{"formula": "unsupported 6-cation-layer ZrO2 (-111) slab cleaved from the monoclinic P21/c phase", "case": "with 2 H2O taken up on each face, doped with 1 La for Zr and 1 interstitial H per 44 Å² cell, dopants in the outermost cation layer", "xc": "PBEsol on r²SCAN+rVV10 geometries", "remark": "the same calculation in r2SCAN+rVV10 missed its lab check", "segregation energy E_seg relative to the centre of the film (negative if favourable) [eV per La]": -1.430}